| Compound | System | Functional | Remark | log10 γ (reaction probability per gas-phase collision with the surface, no blocking by the layer, 300 °C) |
|---|---|---|---|---|
| N2* → 2 N* on NH-precovered Mo(110) (7.1 NH/nm²) | slab cell with a surface area of 1.12 nm² | harmonic transition-state theory on r²SCAN+rVV10//rev-vdW-DF2 | the same calculation in rev-vdW-DF2 missed its lab check on clean surfaces' barriers; the layer has a lower arrangement that the search missed; the layer rearranges into a higher form than its reference, and a lower one may exist; the search may have missed a lower arrangement of the layer; any barrier to entering the layer is left out | -0.1 |
| reaction Ru(EtCp)(dmpd)* → Ru(EtCp)* + dmpd* on Ru(0001) precovered with 1.3 dmpd per nm² | 1.59 nm² cell, dmpd: 2,4-dimethylpentadienyl | harmonic transition-state theory on optB88-vdW//rev-vdW-DF2 | the same calculation in rev-vdW-DF2 missed its lab check on clean surfaces' barriers; any barrier to entering the layer is left out; only an estimate, as no saddle converged; may be too fast, as any rise to the separated fragments isn't counted | -3.1 |
| reaction Rh(C2H4)2(Cp)* → Rh(cyclo[CCHCHCHCH])(C2H4)2* + H* on Rh(111) precovered with 1.9 (Cp) per nm² | slab cell with a surface area of 1.57 nm² | harmonic transition-state theory on RPBE//rev-vdW-DF2 | any barrier to entering the layer is left out; may be too fast, as any rise to the separated fragments isn't counted | -15.5 |